La3Cu2Sn4 (C2/m) by r2SCAN -> Cu–Sn nearest-neighbor distance 2.53 Å, La–Cu nearest-neighbor distance 3.25 Å, La–Sn nearest-neighbor distance 3.38 Å
orthorhombic Y₂Au₄Al₃ (No. 64) by r2SCAN -> ε1 at 633 nm -10, ε2 at 633 nm 16